Computed values

When NdCoGe (space group P4/nmm, tetragonal) is calculated with r²SCAN, the bulk modulus is 76 GPa.
When LaCoGa6 (space group P4/mmm) is calculated with r²SCAN, the bulk modulus is 92 GPa.
We ran r2SCAN+U on V$_{2}$B$_{2}$O$_{5}$ (space group P$\bar{1}$, triclinic) and found that its bulk modulus is 129 GPa.
We ran r²SCAN on Ba$_{3}$P$_{2}$F$_{4}$ (space group P2/c, monoclinic) and found that its bulk modulus is 48 GPa.
Experiment gives MnO2 (phase not stated) a bulk modulus of 340 GPa (polycrystal, adiabatic, Birch-Murnaghan fit, initial density 4.31 g/cm3, shock-wave Hugoniot). We ran r2SCAN+U on MnO$_{2}$ (space group I4$_{1}$/amd, tetragonal) and found that its bulk modulus is 192 GPa.
When Cu3MgGeTc3O12 (space group R3) is calculated with r2SCAN+U, the bulk modulus is 218 GPa.
When ThCo (space group I41/amd) is calculated with r²SCAN, the bulk modulus is 103 GPa.
We ran r²SCAN on Cs$_{2}$Ba$_{2}$OTe$_{2}$ (space group I4/mmm, tetragonal) and found that its bulk modulus is 23 GPa.
We ran r²SCAN on Mg6RuO8 (space group Fm-3m) and found that its bulk modulus is 145 GPa.
We ran r2SCAN+U on SnVO$_{4}$ (space group Cmmm, orthorhombic) and found that its bulk modulus is 234 GPa.
We ran r²SCAN on VCo3Ni4 (space group I4/mmm) and found that its bulk modulus is 210 GPa.
We ran r2SCAN+rVV10 on Mn$_{12}$As$_{3}$PTe$_{6}$ (space group Cm, monoclinic) and found that its bulk modulus is 33 GPa.
When Pd$_{7}$In$_{5}$ (space group C2/m, monoclinic) is calculated with r²SCAN, the bulk modulus is 136 GPa.
We ran r2SCAN+U+rVV10 on Ni$_{2}$Fe$_{6}$O$_{9}$(TeO$_{3}$)$_{2}$ (space group R32, rhombohedral) and found that its bulk modulus is 72 GPa.
We ran r²SCAN on CaMgMnP$_{2}$ (space group P3m1, trigonal) and found that its bulk modulus is 63 GPa.
When KNa$_{2}$Tl$_{5}$Co$_{4}$W$_{4}$O$_{20}$ (space group P1, triclinic) is calculated with r2SCAN+U, the bulk modulus is 40 GPa.
When K$_{3}$Mg$_{3}$Co$_{5}$Ir$_{4}$O$_{24}$ (space group P312, trigonal) is calculated with r2SCAN+rVV10, the bulk modulus is 54 GPa.
When CdCoS₂ (space group R3m) is calculated with r²SCAN, the bulk modulus is 65 GPa.
When NaCdAs (space group P4/nmm) is calculated with r²SCAN, the bulk modulus is 37 GPa.
When FeOsO$_{4}$ (space group I4$_{1}$md, tetragonal) is calculated with r2SCAN+U, the bulk modulus is 230 GPa.
When NiRh$_{4}$In$_{3}$ (space group Im$\bar{3}$m, cubic) is calculated with PBEsol, the bulk modulus is 188 GPa.
We ran r²SCAN on Mo$_{5}$Mn$_{6}$Si$_{8}$ (space group Pnma, orthorhombic) and found that its bulk modulus is 169 GPa.
We ran r²SCAN on TaNb$_{7}$Mn$_{16}$Sn$_{8}$ (space group Pmm2, orthorhombic) and found that its bulk modulus is 91 GPa.
We ran r2SCAN+rVV10 on NdS$_{2}$ (space group P2$_{1}$/c, monoclinic) and found that its bulk modulus is 84 GPa.